First-principles data

Compound	Symmetry	Case	Functional	Remark	Result	lab value
rhombohedral CrAlF$_6$	R$\bar{3}$, no. 148	-	PBEsol+DMFT	-	largest lasting moment of a d shell in the paramagnet 2.943 μB; largest instantaneous moment of a d shell 3.023 μB	-
Au2Ag8In	C2/m	(001) surface, 12.5 Å film	AM05	-	work function 4.00 eV	-
Ca2MgWN4	Pmn21	(010) surface, 12.8 Å film	GGA-PBEsol	-	electron affinity 1.31 eV	-
chalcopyrite ZnGeSb2	I-42d	-	N12	-	calculated gap between filled and empty levels 0.079 eV	-
orthorhombic Y$_2$Cu$_3$InGa$_4$	C222, no. 21	-	LDA	-	density of states within about 0.4 eV of the Fermi level 0.368 states/eV per atom	-
ZrIrPdAl	F-43m	-	r2SCAN+rVV10	doubtful: it includes the strain energy of another functional's geometry	energy of formation -0.92 eV/atom	-
tetragonal La$_2$Pd$_4$Ge$_3$Si	P$\bar{4}$m2, no. 115	-	r²SCAN	-	lattice constant a 4.361 Å; lattice constant c 10.09 Å	-
Ga3AlAs2Sb2	P1	neutral Ga-on-As antisite (next to 1 Al and 3 Ga), 32-atom cell, from the pure elements	GGA-PBEsol	-	defect formation energy 1.67 eV	-
tetragonal RuIn$_2$	P4/mmm, no. 123	neutral Ru vacancy defect, supercell of 24 atoms	r²SCAN	-	density of states within about 0.4 eV of the Fermi level 0.455 states/eV per atom	-
rutile SnO$_2$	-	Sn-site Pd, doped with 25% palladium	DD-RSH-CAM	-	calculated widest gap near the Fermi level 3.642 eV; calculated gap between filled and empty levels 3.642 eV	undoped SnO2 (P42/mnm): band gap 3.5 eV (approximate)
CdO	-	(101) film, about 10 Å thick, with Zn for the outermost Cd	HLE17	-	ionization energy 7.09 eV	-
monoclinic In$_5$Cl$_3$I$_2$	C2/m, no. 12	(010) surface plane, 7.2 Å thick film	HSE06	doubtful: the cell's symmetry or starting geometry may have kept it from a lower structure	surface energy 0.10 J/m2	-
CoPdGe2Si2	R3m	-	HSE06	doubtful: it includes the strain energy of another functional's geometry	energy of formation -0.16 eV/atom	-
tetragonal CaLa$_2$Zn	P4mm, no. 99	neutral Zn vacancy defect, supercell of 32 atoms	r2SCAN+D3(BJ)-ATM+SOC	-	density of states within about 0.4 eV of the Fermi level 1.121 states/eV per atom	-
trigonal SrLa$_2$	P$\bar{3}$m1, no. 164	(10$\bar{1}$0) surface plane, 9.8 Å thick film	HSE06	-	work function 2.79 eV	-
monoclinic Li$_4$BaSb$_2$	C2/m, no. 12	-	GGA-PBEsol	doubtful	lattice constant c 9.081 Å	-